Computed values

We ran PW91 on NiSi2 (Fm-3m) and found that its D(E) averaged from about 0.2 eV below to about 0.2 eV above EF is 0.304 states/eV per atom and its mean Fermi speed is 6.903 10⁵ m/s. When AlInTi4P2 (P-6m2) is calculated with DFT-LDA, the D(E) averaged from about 0.2 eV below to about 0.2 eV above EF is 0.452 states/eV per atom. When InN (P-6m2) is calculated with DFT (PBEsol), the D(E) averaged from about 0.2 eV below to about 0.2 eV above EF is 0.169 states/eV per atom, the mean Fermi speed is 4.104 10⁵ m/s and the energy relative to wurtzite is 538.4 meV per atom. When Ge3C2 (Imm2) (in the Si3C2 lattice) is calculated with r2SCAN+rVV10, the D(E) averaged from about 0.2 eV below to about 0.2 eV above EF is 0.118 states/eV per atom.